Simulation summary

We ran r2SCAN+rVV10, averaged at 300 K on AgAlO2 (Pna21) and found that its mean hole mass is 3.19 mₑ. We ran r2SCAN+rVV10, averaged at 300 K on PbMgB2O6 (R-3, #148) and found that its mean hole mass is 3.51 mₑ. We ran r2SCAN+rVV10, averaged at 300 K on ZnPbF6 (R-3, #148) and found that its mean hole mass is 3.01 mₑ. We ran r2SCAN+rVV10, averaged at 300 K on PbK2F6 (P-3m1, #164) and found that its mean hole mass is 5.61 mₑ. When geikielite (MgTiO3) (R-3) is calculated with r2SCAN+rVV10, averaged at 300 K, the mean hole mass is 3.97 mₑ. When SbO5As (P212121, #19) is calculated with r2SCAN+rVV10, averaged at 300 K, the mean hole mass is 7.38 mₑ. We ran r2SCAN, averaged at 300 K on InSnF3 (R-3) and found that its mean hole mass is 4.46 mₑ. We ran r2SCAN+rVV10, averaged at 300 K on HgTi(AsO4)2 (C2/m) and found that its mean hole mass is 2.23 mₑ. When Pb3B2O6 (C2/m, #12) is calculated with r2SCAN, averaged at 300 K, the mean hole mass is 1.22 mₑ. We ran r2SCAN+rVV10, averaged at 300 K on BiSrO2Cl (Cmcm, #63) and found that its mean hole mass is 2.51 mₑ. We ran r2SCAN+rVV10, averaged at 300 K on SnSrO3 (Imma, #74) and found that its mean hole mass is 1.77 mₑ. We ran r2SCAN+rVV10, averaged at 300 K on TiCs2O3 (Cmcm, #63) and found that its mean hole mass is 8.36 mₑ. We ran r2SCAN+rVV10, averaged at 300 K on PbNa2F6 (P-31m, #162) and found that its mean hole mass is 11.47 mₑ. We ran r2SCAN+rVV10, averaged at 300 K on GaLiGeO4 (P4122, #91) and found that its mean hole mass is 4.56 mₑ. When CsIF6 (R-3) is calculated with r2SCAN, averaged at 300 K, the mean hole mass is 18.28 mₑ.